Formula, Case, Functional, Log10 of the rate constant in s⁻¹ (200 °C), Log10 of the rate constant in s⁻¹ (300 °C), Log10 of the rate constant in s⁻¹ (400 °C)
inward hopping of N at the Mo (111) facet, "1.9 N atoms/nm², from its most stable site on the surface to that up to 2.15 Å deep", BEEF-vdW + harmonic transition-state theory on rescaled rev-vdW-DF2 geometries and vibrations, -19.8, -14.1, -10.1